[RPBE//rev-vdW-DF2] adlayer of hfac on Al/Cu-terminated θ-CuAl2(101), 1.88 nm² cell, hfac: hexafluoroacetylacetonate (remark: not checked against measurements; the surface itself rearranges): mean formation energy per adsorbate (0.5 per nm², against H2O(g), CH4(g), HF(g) and H2(g)) = 10.99 eV, mean formation energy per adsorbate (2.1 per nm², against H2O(g), CH4(g), HF(g) and H2(g)) = 10.93 eV, mean formation energy per adsorbate (2.7 per nm², against H2O(g), CH4(g), HF(g) and H2(g)) = 11.26 eV
[optB88-vdW//rev-vdW-DF2] adlayer of Cp on Al-terminated NiAl(100), 1.0 nm² cell (remark: not checked against measurements; a forced packing, past saturation): mean formation energy per adsorbate (5.0 per nm², against CH4(g) and H2(g)) = 5.07 eV, mean formation energy per adsorbate (6.0 per nm², against CH4(g) and H2(g)) = 5.56 eV
[rev-vdW-DF2] adlayer of CuCp on Al/Cu-terminated η2-CuAl(001) (axes b < c < a), 1.48 nm² cell (remark: not checked against measurements): mean formation energy per adsorbate (4.7 per nm², against Cu(s), CH4(g) and H2(g)) = 5.79 eV
[RPBE//rev-vdW-DF2] layer of Cl adatoms on the (100) surface of Rh, 1.16 nm² cell: mean formation energy per adsorbate (0.9 per nm², against Cl2(g)) = -1.86 eV, mean formation energy per adsorbate (3.4 per nm², against Cl2(g)) = -1.83 eV, mean formation energy per adsorbate (5.2 per nm², against Cl2(g)) = -1.74 eV, mean formation energy per adsorbate (6.9 per nm², against Cl2(g)) = -1.66 eV, mean formation energy per adsorbate (7.7 per nm², against Cl2(g)) = -1.51 eV, mean formation energy per adsorbate (8.6 per nm², against Cl2(g)) = -1.38 eV
[optB88-vdW//rev-vdW-DF2] Ni2Al3(10-11) (Al termination) with an adlayer of pentane-2,4-dionate, 1.93 nm² cell, acac: acetylacetonate (remark: not checked against measurements; at best metastable in rev-vdW-DF2; a forced packing, past saturation): mean formation energy per adsorbate (4.1 per nm², against CH4(g), H2O(g) and H2(g)) = 3.02 eV